Calculated properties

We ran DD-PBE0 on oxygen interstitial (O_i) in amorphous Ga-Zn oxide with Ga:Zn = 1:2 (at a site where it rests at charge 0 as a peroxide ion, with O bonded to Zn at 1.97 Å, Ga at 2.21 Å, Zn at 2.24 Å, and O bonded to Zn at 1.93 Å, Zn at 2.00 Å) (remark: a learned potential made the glass; not checked against measurements, and a related check on crystals missed; one site in one model; includes a lasting rearrangement of the glass) and found that its (0/-2) charge transition level below the CBM is 2.02 eV and its (0/-2) charge transition level above the VBM is 1.95 eV.